First-principles data

crystal	symmetry	functional	result
Ir₂Ni₂Y₂P₃	I4̄m2	DFT-r2SCAN	interband ε2 (3 eV) 16; interband ε2 (5 eV) 8.8
GaHf₆As₂	P6̄2m	DFT-r2SCAN	interband ε2 (3 eV) 9.8; interband ε2 (5 eV) 10
AlPtNiZr	F4̄3m	DFT-r2SCAN	interband ε2 (3 eV) 11; interband ε2 (5 eV) 11
AgSc₂	Cmcm	DFT-r2SCAN	interband ε2 (3 eV) 7.7; interband ε2 (5 eV) 4.8
TaNi3Se4	P-43m	DFT-r2SCAN	interband ε2 (3 eV) 7.9; interband ε2 (5 eV) 2.0
Cu₂YGe₂	I4/mmm	DFT-r2SCAN	interband ε2 (0.5 eV) 24; interband ε2 (0.75 eV) 25; interband ε2 (1 eV) 29; interband ε2 (1.25 eV) 28; interband ε2 (1.5 eV) 27; interband ε2 (2 eV) 15
Zn₂Au₆Ca	P6/mmm	DFT-r2SCAN	interband ε2 (3 eV) 6.0; interband ε2 (5 eV) 4.0
Ba3Au4Zn2	C2/m	DFT-r2SCAN	interband ε2 (3 eV) 4.9; interband ε2 (5 eV) 5.5
Zr3Al3N	Fd-3m	DFT-r2SCAN	interband ε2 (0.5 eV) 62; interband ε2 (0.75 eV) 39; interband ε2 (1 eV) 44; interband ε2 (1.25 eV) 31; interband ε2 (1.5 eV) 18; interband ε2 (2 eV) 16
Sn₂NbTiSb₂	P4mm	DFT-r2SCAN	interband ε2 (0.5 eV) 36; interband ε2 (0.75 eV) 20; interband ε2 (1 eV) 18; interband ε2 (1.25 eV) 14; interband ε2 (1.5 eV) 17; interband ε2 (2 eV) 23
NiFe₅Si₂	P4̄m2	DFT-r2SCAN	interband ε2 (0.5 eV) 22; interband ε2 (0.75 eV) 17; interband ε2 (1 eV) 18; interband ε2 (1.25 eV) 16; interband ε2 (1.5 eV) 19; interband ε2 (2 eV) 21
FeTb₂Si₂	C2/m	DFT-r2SCAN	interband ε2 (0.5 eV) 39; interband ε2 (0.75 eV) 30; interband ε2 (1 eV) 28; interband ε2 (1.25 eV) 25; interband ε2 (1.5 eV) 21; interband ε2 (2 eV) 17
LaZn4Si3	P4/mmm	DFT-r2SCAN	interband ε2 (0.5 eV) 21; interband ε2 (0.75 eV) 19; interband ε2 (1 eV) 31; interband ε2 (1.25 eV) 54; interband ε2 (1.5 eV) 44; interband ε2 (2 eV) 23
GaIn₂F₆	C2/m	DFT-r2SCAN	interband ε2 (0.5 eV) 0.00; interband ε2 (0.75 eV) 0.00; interband ε2 (1 eV) 0.00; interband ε2 (1.25 eV) 0.00; interband ε2 (1.5 eV) 0.00; interband ε2 (2 eV) 0.00
AlZn₆Pd₂	C2/m	DFT-r2SCAN	interband ε2 (0.5 eV) 85; interband ε2 (0.75 eV) 49; interband ε2 (1 eV) 35; interband ε2 (1.25 eV) 26; interband ε2 (1.5 eV) 24; interband ε2 (2 eV) 19
AlSc₄C₂S	P6̄m2	DFT-r2SCAN	interband ε2 (0.5 eV) 4.2; interband ε2 (0.75 eV) 17; interband ε2 (1 eV) 14; interband ε2 (1.25 eV) 13; interband ε2 (1.5 eV) 12; interband ε2 (2 eV) 11
Pt₄Sr₃Sb₄	Immm	r²SCAN+rVV10	interband ε2 (3 eV) 8.3; interband ε2 (5 eV) 7.3
ZnIr₂B	Cmcm	DFT-r2SCAN	interband ε2 (0.5 eV) 36; interband ε2 (0.75 eV) 29; interband ε2 (1 eV) 19; interband ε2 (1.25 eV) 13; interband ε2 (1.5 eV) 11; interband ε2 (2 eV) 14
Zn₈Mg₃Y	P3m1	DFT-r2SCAN	interband ε2 (0.5 eV) 112; interband ε2 (0.75 eV) 76; interband ε2 (1 eV) 65; interband ε2 (1.25 eV) 49; interband ε2 (1.5 eV) 42; interband ε2 (2 eV) 30
In₂PtLa	Cmcm	DFT-r2SCAN	interband ε2 (3 eV) 11; interband ε2 (5 eV) 7.6
Al₃Ga₂Zn₃	Immm	DFT-r2SCAN	interband ε2 (3 eV) 7.9; interband ε2 (5 eV) 1.2
Y6Mg5Ag	Cmmm	DFT-r2SCAN	interband ε2 (3 eV) 9.4; interband ε2 (5 eV) 6.3
Ga₂YBa	P4/mmm	DFT-r2SCAN	interband ε2 (3 eV) 9.6; interband ε2 (5 eV) 5.5
ZnZr₂P	Amm2	DFT-r2SCAN	interband ε2 (3 eV) 14; interband ε2 (5 eV) 9.8